First-principles data

SnO<sub>2</sub> (P42/mnm) doped on the Sn site at an atomic ratio Ce/(Ce+Sn) of 6.25% (1.7×10²¹ cm⁻³), regularly spaced neutral dopants, constrained to the pristine r2SCAN cell, no SO coupling by TASK on r²SCAN geometries (remark: not checked against measurements) => mean energy of the Ce f level in the conduction band (above the valence band edge) 3.14 eV, bottom of the Ce f level in the conduction band (above the valence band edge) 2.73 eV, top of the Ce f level in the conduction band (above the valence band edge) 3.65 eV, filling of the Ce f level in the conduction band 0.0 %, share on Ce of the Ce f level in the conduction band 94 %
SnO2 (P42/mnm) with Ce on 2.08% of the Sn sites (5.7×10²⁰ cm⁻³), periodic array of neutral dopants, at the undoped r2SCAN lattice, no spin-orbit coupling by TASK on r²SCAN geometries (remark: not checked against measurements) => mean energy of the Ce f level in the conduction band (above the valence band edge) 3.07 eV, bottom of the Ce f level in the conduction band (above the valence band edge) 2.66 eV, top of the Ce f level in the conduction band (above the valence band edge) 3.51 eV, filling of the Ce f level in the conduction band 0.0 %, share on Ce of the Ce f level in the conduction band 92 %
SnO<sub>2</sub> (P42/mnm) doped on the Sn site at an atomic ratio Ce/(Ce+Sn) of 4.17% (1.1×10²¹ cm⁻³), regularly spaced neutral dopants, constrained to the pristine r2SCAN cell, no SO coupling by HSE06 on r²SCAN geometries (remark: not checked against measurements) => mean energy of the Ce f level in the conduction band (above the valence band edge) 4.39 eV, bottom of the Ce f level in the conduction band (above the valence band edge) 4.16 eV, top of the Ce f level in the conduction band (above the valence band edge) 4.68 eV, filling of the Ce f level in the conduction band 0.0 %, share on Ce of the Ce f level in the conduction band 91 %
SnO<sub>2</sub> (P42/mnm) at a substitutional Ce doping level of 8.6×10²⁰/cm³ (3.12% of Sn positions), regularly spaced neutral dopants, constrained to the pristine r2SCAN cell, no SO coupling by TASK on r²SCAN geometries (remark: not checked against measurements) => mean energy of the Ce f level in the conduction band (above the valence band edge) 3.08 eV, bottom of the Ce f level in the conduction band (above the valence band edge) 2.67 eV, top of the Ce f level in the conduction band (above the valence band edge) 3.59 eV, filling of the Ce f level in the conduction band 0.0 %, share on Ce of the Ce f level in the conduction band 92 %